{"compound": "hydroxylated wurtzite ZnO(0001), with 5.6 bridging OH per nm²", "system": "surface Zn atom (bonded to 3 O, and to Cl of the adsorbate; 1.5 Å below the adsorbate-free surface's top heavy atom) beside intact adsorbed SiH2Cl2, coverage 0.92 per nm²", "method": "HSE06 ΔSCF on r2SCAN+rVV10 geometries", "remark": "its lab check passed, but had no case like this; the slab has an unscreened polarization field; the slab's own field lowers the top's lines by roughly 0.2 eV against the substrate's; its calibration, in a metal, may not carry over; at best metastable, as a reacted form is lower; a bond of the surface opens", "core-level Zn 2p3/2 binding energy (from the vacuum level of the adsorbate-free surface, calibrated to one measured line) [eV]": 1024.55}